First-principles data

1. diffusion of Al along the Ru(0001)–TiN(111) coincidence boundary, TiN being N-terminated, commensurate 16:13 interface supercell, rotated 13.9°, TiN strained 0.3%/0.3%: DFT-PBEsol (remark: the same calculation in r2SCAN missed its lab check; an idealized interface) energy of substitutional Al relative to the lowest-energy Al configuration there 0.00 eV, relative energy of the substitutional Al–vacancy pair on Ru sites, referenced to the most stable Al state there 1.07 eV